{"formula": "AgIn₃As₂S₂(001) surface", "sg": "P4̄m2, No. 115", "xc": "HSE06, as a correction to r2SCAN+rVV10", "HSE06 ionization potential [eV]": 5.70, "depth of the HSE06 conduction band edge below the vacuum level at the most stable surface [eV]": 4.91}
{"formula": "Pd₄Cu₅Zn", "sg": "R3m, No. 160", "xc": "r2SCAN", "shear modulus μ [GPa]": 47, "Young's modulus E [GPa]": 130}
{"formula": "CaPoO₃(010) surface", "sg": "Pna2₁, No. 33", "xc": "r2SCAN", "surface formation energy [J/m^2]": 0.82}
{"formula": "Ni₃Sn₈(001) surface", "sg": "P4/mmm, No. 123", "xc": "the study of adsorption in HSE06+D4 (starting from r2SCAN's structures)", "H* adsorption energy ΔE_ads (hybrid DFT, HSE06+D4) [eV]": 0.39}
{"formula": "BaAl₃Si", "sg": "P4/nmm, No. 129", "xc": "r2SCAN", "magnetization M [Bohr magnetons per atom]": 0.00}
{"formula": "LBO (LiB₃O₅)", "case": "H interstitial defect", "xc": "derived from HSE06, and from the study of a defect (r2SCAN, against HSE06's band edges)", "H⁺ formation energy at the hydrogen donor level [eV]": 2.19}
{"formula": "V₃W₁₃SnAs", "sg": "P4mm, No. 99", "xc": "r2SCAN", "ΔEf [eV/atom]": 0.01}
{"formula": "Zr₂Sn₃Te₂", "sg": "Cmcm, No. 63", "xc": "r2SCAN+rVV10", "volume [Å³/atom]": 25.1}